Compound & Space group & Theory & Remark & Pockels coefficient (r51) [pm/V] & Pockels coefficient (r13) [pm/V] & Pockels coefficient (r33) [pm/V] & Pockels coefficient (r23) [pm/V] & Pockels coefficient (r42) [pm/V] \\
\hline
orthorhombic Cu$_{3}$NbSe$_{2}$Te$_{2}$ & Cmm2 & r²SCAN and r²SCAN+rVV10 & signs depend on the cell's orientation & -1.77 & -1.30 & 0.96 & 0.71 & 0.54 \\